{"formula": "Y6Au4AlGa", "sg": "I4/mmm", "xc": "HSE06", "polycrystalline longitudinal elastic wave velocity v_l [km/s]": 3.925, "shear sound speed (polycrystalline) [km/s]": 2.129, "θ_D^el [K]": 247.8}
{"formula": "Li4Sr4Bi3Sb", "sg": "I4mm", "xc": "HSE12", "polycrystalline longitudinal elastic wave velocity v_l [km/s]": 3.467, "shear sound speed (polycrystalline) [km/s]": 2.107, "θ_D^el [K]": 226.1}
{"formula": "MnAl3", "sg": "Fmmm", "xc": "r2SCAN", "polycrystalline longitudinal elastic wave velocity v_l [km/s]": 7.630, "shear sound speed (polycrystalline) [km/s]": 4.599, "θ_D^el [K]": 629.0}
{"formula": "Rb3TeF", "sg": "Pm-3m", "xc": "HSE06", "polycrystalline longitudinal elastic wave velocity v_l [km/s]": 3.004, "shear sound speed (polycrystalline) [km/s]": 1.759, "θ_D^el [K]": 178.7}
{"formula": "WS3", "sg": "Pm-3m", "xc": "PET-OMAD-S (machine-learned potential)", "polycrystalline longitudinal elastic wave velocity v_l [km/s]": 5.704, "shear sound speed (polycrystalline) [km/s]": 2.877, "θ_D^el [K]": 328.5}
{"formula": "Mg6NiO8", "sg": "Fm-3m", "xc": "HSE06", "polycrystalline longitudinal elastic wave velocity v_l [km/s]": 8.995, "shear sound speed (polycrystalline) [km/s]": 5.484, "θ_D^el [K]": 848.5}
{"formula": "Sn2SiGe", "sg": "P63mc", "xc": "MACE-MPA-0 (machine-learned potential)", "polycrystalline longitudinal elastic wave velocity v_l [km/s]": 3.975, "shear sound speed (polycrystalline) [km/s]": 2.011, "θ_D^el [K]": 221.1}
{"formula": "WCo2Ni", "sg": "I-4m2", "xc": "PBEsol", "polycrystalline longitudinal elastic wave velocity v_l [km/s]": 5.949, "shear sound speed (polycrystalline) [km/s]": 3.187, "θ_D^el [K]": 471.5}
{"formula": "V6AlFeN2", "sg": "Amm2", "xc": "r2SCAN", "polycrystalline longitudinal elastic wave velocity v_l [km/s]": 7.456, "shear sound speed (polycrystalline) [km/s]": 3.719, "θ_D^el [K]": 552.2}
{"formula": "K2NaZnF6", "sg": "Fm-3m", "xc": "PET-MAD-S 1.6 (machine-learned potential)", "polycrystalline longitudinal elastic wave velocity v_l [km/s]": 4.915, "shear sound speed (polycrystalline) [km/s]": 2.687, "θ_D^el [K]": 370.9}
{"formula": "V2MnPd8", "sg": "C2/m", "xc": "PBEsol", "remark": "doubtful", "polycrystalline longitudinal elastic wave velocity v_l [km/s]": 5.221, "shear sound speed (polycrystalline) [km/s]": 2.641, "θ_D^el [K]": 364.3}
{"formula": "MgYLuNi9", "sg": "R3m", "xc": "r2SCAN", "polycrystalline longitudinal elastic wave velocity v_l [km/s]": 5.380, "shear sound speed (polycrystalline) [km/s]": 2.869, "θ_D^el [K]": 402.0}
{"formula": "GdPd2Si2", "sg": "Fmmm", "xc": "PBEsol", "polycrystalline longitudinal elastic wave velocity v_l [km/s]": 5.102, "shear sound speed (polycrystalline) [km/s]": 2.640, "θ_D^el [K]": 343.6}
{"formula": "NbVMo2", "sg": "Fm-3m", "xc": "PET-MAD-S 1.6 (machine-learned potential)", "polycrystalline longitudinal elastic wave velocity v_l [km/s]": 5.116, "shear sound speed (polycrystalline) [km/s]": 2.503, "θ_D^el [K]": 333.7}
{"formula": "Ru5Ir6Co", "sg": "Immm", "xc": "PBEsol", "polycrystalline longitudinal elastic wave velocity v_l [km/s]": 6.124, "shear sound speed (polycrystalline) [km/s]": 3.646, "θ_D^el [K]": 505.3}
{"formula": "Rb2Na2Cd2TeSe3", "sg": "Pm", "xc": "PBEsol", "polycrystalline longitudinal elastic wave velocity v_l [km/s]": 2.384, "shear sound speed (polycrystalline) [km/s]": 1.144, "θ_D^el [K]": 122.2}